Computed values

optB88-vdW//r2SCAN+rVV10 run on clean (110) facet of W, reaction [C2H3O2]* + AlMe3 → Me* + [C2H3O2]AlMe2* (AlMe3 = trimethylaluminium) at a full inhibitor layer of acetic acid (bound by AcOH → C2H3O2* + ½ H2; 7.4 per nm²), 1.48 nm² surface unit cell (remark: not checked against measurements) finished: energy of the adsorbed products relative to the separated reactants = 0.62 eV
r2SCAN with semicore states run on amorphous In2O3, O atom (bonded to 3 In at 2.10 to 2.13 Å), defect-free, melt-quenched sample 4 (remark: such values missed their lab check; a learned potential made the glass) finished: C_Q (e²qQ/h) of ¹⁷O = 4.81 MHz
r²SCAN run on amorphous oxide with a metal composition of In:Ga:Zn = 1:1:2, O atom (bonded to 1 In, 1 Ga and 1 Zn; 3.18 Å from the defect) at interstitial H (charge -1; as a hydroxyl; nearest metals Ga at 2.5 Å, Zn at 2.8 Å, In at 2.9 Å, Ga at 3.0 Å and Zn at 3.3 Å) (remark: such values missed their lab check; a learned potential made the glass; metals trap two of the electrons, and in HSE06 such forms are almost never as stable as charge +1; includes a lasting rearrangement of the glass) finished: C_Q (e²qQ/h) of ¹⁷O = 3.98 MHz, asymmetry ηQ of the quadrupole coupling tensor = 0.80
LAK on r2SCAN geometries run on amorphous In-Zn-O with In:Zn = 2:1, In atom (neighbours O at 2.08, 2.15, 2.18, 2.22, 2.29 and 2.34 Å; nearest metal In at 3.23 Å; 3.3 Å from the defect) at an O vacancy (charge +2; the missing O was bonded to 3 In and 1 Zn; nearest metals Zn at 1.9 Å, In at 2.1 Å, In at 2.4 Å, In at 2.9 Å and In at 3.3 Å) (remark: such values missed their lab check, which had only other elements; a learned potential made the glass; includes a lasting rearrangement of the glass) finished: nuclear quadrupole interaction constant C_Q(¹¹⁵In) = -209 MHz, asymmetry ηQ of the quadrupole coupling tensor = 0.66
PBE0-D3(BJ) on r2SCAN+rVV10 geometries run on methylated silica glass (SiCOH) with three Si atoms per methyl group (simulation cell Si30C10O55H30), one HF molecule, most favorable site in one cell, center to nearest glass atom 2.65 Å before insertion, shortest contact after insertion 1.70 Å for H–O (remark: not checked against measurements; the glass is a bond-switching model) finished: energy of solution from the gas phase (negative if energetically favourable) = -0.50 eV
ωB97M-V//ωB97X-D3(BJ) run on an intermediate of the gas-phase ligand exchange Ta(CH3)3Cl2 + AlH3 → TaH(CH3)3Cl + AlH2Cl, singlet, with both the old and the new bonds (remark: not checked against measurements) finished: relative enthalpy at 298 K (vs. separated reactants) = -88.3 kJ mol⁻¹
r²SCAN run on GaN, Sn_Ga-H_i associate, charge 0, Cs symmetry, local vibrational mode: the 3rd highest of 3 finished: Δω_harm (H→D at the defect) = -305.2 cm⁻¹, ratio of harmonic wavenumbers before and after replacing the H atom in the defect with deuterium = 1.347
HISS run on one H substituting for O in amorphous In-Ga-Zn oxide (In:Ga:Zn = 2:1:3), mean of the values at the individual sites (remark: a learned potential made the glass; not checked against measurements; in r2SCAN it would probably ionise first at some sites) finished: minimum one-step diffusion barrier for H hopping between metal neighbors in the +1 charge state = 1.89 eV, minimum one-step migration barrier of H from a metal cation to a lattice oxygen, giving OH, in the +1 charge state = 1.52 eV
ωB97M-V//ωB97X-D3(BJ) run on gas-phase dissociative ionization e⁻ + SiMe(SiH3) → Si(SiH3)⁺ + CH3 + 2 e⁻ (remark: not checked against measurements) finished: thermochemical onset at 0 K = 10.61 eV
HSE06 on r2SCAN geometries run on amorphous In-Ga-Zn oxide (In:Ga:Zn = 1:1:4), O atom (bonded to 1 Ga and 3 Zn; 3.12 Å from the defect) at an O vacancy holding one H (charge -1; as H on metal; the missing O was bonded to 1 In, 1 Ga and 1 Zn; nearest metals Ga at 2.0 Å, In at 2.1 Å, Zn at 2.4 Å, In at 3.2 Å and Zn at 3.5 Å) (remark: such values missed their lab check; a learned potential made the glass; it may ionize in a larger cell; metals trap two of the electrons, and in HSE06 such forms are almost never as stable as charge +1) finished: C_Q (e²qQ/h) of ¹⁷O = -2.66 MHz
r2SCAN ΔSCF run on amorphous oxide with a metal composition of In:Ga:Zn = 1:2:1, defect-free, melt-quenched sample 2 (remark: such values missed their lab check; a learned potential made the glass) finished: mean O 1s − In 3d core-level binding energy difference minus that of crystalline In2O3 = 0.08 eV, Δ[EB(O 1s) − EB(Ga 2p)] (mean binding energies, relative to crystalline β-Ga2O3) = -0.27 eV, mean O 1s − Zn 2p core-level binding energy difference minus that of crystalline ZnO = -0.36 eV
r2SCAN-D4//ωB97X-D3(BJ) run on gas-phase silylation reaction WBr5 + Si2H6 → W(SiH3)Br4 + SiH3Br (remark: not checked against measurements; strong spin-orbit coupling is left out) finished: activation enthalpy at 298 K relative to the separated reactants on the doublet surface = 118.2 kJ mol⁻¹
r2SCAN+rVV10 run on OH-terminated a-InGaZnO4 with 5.2 HF/nm² adsorbed (rearranged structure), surface unit cell of 1.16 nm² (remark: a rebuilt layer, which a real surface needn't reach; one patch of a glass that a learned potential made) finished: no. of broken back bonds (whole cell) = 7
r2SCAN+rVV10 run on one V atom on a free-standing pristine TiS2 monolayer with the octahedral 1T structure (remark: not checked against measurements) finished: out-of-plane migration barrier through the layer from the landing site = 1.97 eV
ωB97X-D3(BJ) run on gaseous SnCl3(OSiH3), name: trichloro(siloxo)tin finished: zero point energy (ZPE) = 0.916 eV
B2GP-PLYP-D3(BJ)//ωB97X-D3(BJ) run on the gas-phase dissociative ionization e⁻ + RhH(CO)4 → RhH(CO)3⁺ + CO + 2 e⁻ (remark: not checked against measurements) finished: thermochemical onset at 0 K = 9.58 eV
optB88-vdW//r2SCAN+rVV10 run on amorphous SiO2 with 4.1 OH per nm², HfI4 adsorbed on a full inhibitor layer of acetic acid (bound by AcOH + OH* → C2H3O2* + H2O; 3.4 per nm²), less one molecule per cell,, 1.45 nm² cell (remark: not checked against measurements; one patch of a glass that a learned potential made; the slab has a lower form) finished: adsorption energy for molecular (undissociated) adsorption, negative if favourable = -1.37 eV
HSE06 (relaxed in HSE06) run on one extra H2O molecule (intact or dissociated into two OH groups) in amorphous In-Ga-Zn-O (In:Ga:Zn = 4:2:3), at a site beside a void where it rests at charge 0 as two hydroxyls, with O bonded to Zn at 2.02 Å, In at 2.18 Å, In at 2.43 Å, and O bonded to Zn at 2.01 Å, Zn at 2.07 Å, In at 2.42 Å (remark: a learned potential made the glass; not checked against measurements, and a related check on crystals missed; one site in one model) finished: dissociation energy ΔE_diss (intact molecule → two hydroxyls) = -0.38 eV
optB88-vdW//rev-vdW-DF2 run on reaction cyclo[CCHCHCHCHCH]* → cyclo[CCCHCHCHCH]* + H* on Si-terminated TiSi(210) (axes b < c < a) (remark: the same calculation in rev-vdW-DF2 missed its lab check) finished: energy barrier for the surface reaction from the adsorbed initial state = 1.01 eV
r²SCAN run on InP [F-43m], Frank partial of interstitial type, Burgers vector 1/3⟨111⟩, line along ⟨110⟩, fault plane (111), lowest core structure found, dipole array with cores 21 Å apart (remark: not checked against measurements; the cell has little or no gap, so it may not be converged) finished: min. bond angle (In core) = 82 deg, maximum bond angle at the In core = 138 deg
rev-vdW-DF2 on r2SCAN+rVV10 geometries run on OSG network (SiCOH) of composition Si32C16O48H32 whose bridging units are 25% CH2, one H2 molecule, lowest-energy site in one cell, centered 2.55 Å from the nearest atom of the pristine glass, shortest H–H contact 2.56 Å (remark: not checked against measurements; the glass is a bond-switching model) finished: energy of solution from the gas phase (negative if energetically favourable) = -0.12 eV
CCSD(T)//ωB97X-D3(BJ) run on gaseous Y(vinyl)Cl2, name: dichloro(vinyl)yttrium (remark: not checked against measurements) finished: vertical ionization energy = 9.92 eV, adiabatic IE with rearrangement upon ionization = 8.79 eV, VEA = 0.81 eV, adiabatic electron affinity (AEA) = 1.13 eV, negative-ion vertical detachment energy = 1.34 eV
rev-vdW-DF2//r2SCAN+rVV10 run on fluorinated wurtzite ZnO(10-10), with 11.9 F per nm², ligand transfer F* + TiCl4 → Cl* + TiFCl3, which hands Cl to a top Zn atom (originally bonded to 4 F and 1 O), 1.34 nm² cell (remark: r2SCAN+rVV10 missed its lab check on barriers; a higher saddle may lie on the way; a ligand has nearly transferred in the adsorbed state; a lower path may exist; includes a rearrangement after desorption; the barrier may be largely the molecule's release from another site; the saddle covers only part of the step; the surface is metastable, as it has a lower form) finished: overall energy barrier, desorption included (largest energy rise from any state to any later state) = 0.87 eV
r²SCAN run on Ta5Ge3B [P63/mcm], r2SCAN structure finished: ⟨vF⟩ = 4.60 ×10⁵ m/s
r²SCAN run on polar o-phase of HfO2 (space group Pca2_1) doped with Ta at 12.5% of cation sites and charge-balanced by vacancies on 3.12% of cation sites, stress-free, one Hf27Ta4O64 SQS, monodomain, 1 = long axis, 3 = polarization direction with fluorite as the nonpolar reference (remark: not checked against measurements) finished: elastic modulus C44 = 89 GPa, elastic modulus C55 = 87 GPa, elastic modulus C66 = 128 GPa
transition-state theory on HSE06-D3(BJ)//r2SCAN+rVV10 run on otherwise clean Si(111)-2×2 with adatoms, reaction Cl* + H* → HCl(g) (recombinative desorption) at an adatom and the nearest rest atom (Ge-Cl and Ge-H), 1.54 nm² cell (remark: r2SCAN+rVV10 missed its lab check on barriers; its electronic state is in doubt) finished: log10 of k in 1/s for the activated step at a temperature of 400 °C = 0.0, log10 of k in 1/s for the activated step at a temperature of 600 °C = 3.1, log10 of k in 1/s for the activated step at a temperature of 800 °C = 5.0, log10 of k in 1/s for the activated step at a temperature of 1000 °C = 6.4
rev-vdW-DF2 run on Si-doped stepped Mo(321) (one substitutional dopant in the top plane) (remark: this method missed its lab check on pure metals) finished: reaction energy ΔE for host + Si(s) → Si-substituted host + Mo(s) = -1.87 eV, E_seg (vs. equivalent site 4.0 Å deep, negative when this site is preferred) = -1.51 eV
rev-vdW-DF2 run on elementary step SiCl2OH* → SiCl2* + OH* over the Si termination of hexagonal MoSi2(10-11) finished: d(O–Si) at the transition state for the bond being cleaved = 2.40 Å, imaginary frequency of the transition state (magnitude, rigid slab) = 154 cm⁻¹, net Bader charge of the adsorbate at the transition state = -0.80 e, ZPE(TS) − ZPE(reactant state) = -0.03 eV
transition-state theory on rev-vdW-DF2//r2SCAN+rVV10 run on clean TiN(100), bis(cyclopentadienyl)ruthenium adsorbed on a full inhibitor layer of butylphosphonic acid (bound by BuPO3H2 → PC4H10O3* + ½ H2; 5.6 per nm²), less one molecule per cell,, 1.78 nm² surface unit cell (remark: not checked against measurements; with estimated vibrations) finished: activation energy for molecular desorption from the Arrhenius equation at 250 °C = 0.43 eV, log10(k_des/s⁻¹) for molecular desorption at 150 °C = 11.1, log10(k_des/s⁻¹) for molecular desorption at 250 °C = 12.1, log10(k_des/s⁻¹) for molecular desorption at 350 °C = 12.8
r²SCAN run on α-Al2O3 [R-3c], interstitial B (remark: the spin is unsure; a lower state may be missing; this charge state isn't settled) finished: B local moment for q = -2 (PAW sphere) = 0.27 μ_B
RPBE on rescaled r2SCAN geometries run on Cu [Fm-3m], free-standing 5.06 nm thick (110) film, 40 atomic layers, 300 K, current along [1-10] (remark: not checked against measurements) finished: ballistic conductance per unit width at E − EF = -0.2 eV = 72.3 G₀/nm, ballistic conductance per unit width at E − EF = -0.1 eV = 72.6 G₀/nm, ballistic conductance per unit width at E − EF = +0.1 eV = 74.1 G₀/nm, ballistic conductance per unit width at E − EF = +0.2 eV = 74.4 G₀/nm
rev-vdW-DF2 run on reaction Ru(cyclo[C(CH2CH3)CCHCHCH])(EtCp)* → Ru(EtCp)* + cyclo[C(CH2CH3)CCHCHCH]* on Ru(10-15) (remark: the barrier may be too low, as DFT didn't follow the whole path) finished: d(Ru–C) at the transition state for the bond being cleaved = 2.60 Å, imaginary frequency of the transition state (magnitude, rigid slab) = 76 cm⁻¹, net Bader charge of the adsorbate at the transition state = -0.56 e, ZPE(TS) − ZPE(reactant state) = 0.00 eV